Simulation summary

r2SCAN-L gives the gallium thallium fluoride GaTlF6 (R-3, No. 148) a volume of 13.2 Å³/atom.
LDA gives α-SnS (+2% (100) biaxial strain, out-of-plane dimension fixed) an energy relative to the unstrained cell of 6.077 meV/atom and a mean in-plane stress, positive in tension of 1.991 GPa.
PBEsol+SOC gives CsVI6 (C2/m) a largest spin moment on one atom of 1.329 μB and a largest orbital moment on one atom, in size of 0.011 μB.
r2SCAN+D4 gives BaLuO6Br (P312, No. 149) a lowest optical phonon at the zone centre (negative if imaginary) of 29.45 cm⁻¹, a mean electronic relative permittivity of 3.573 and a long-wavelength refractive index (mean over directions) of 1.890.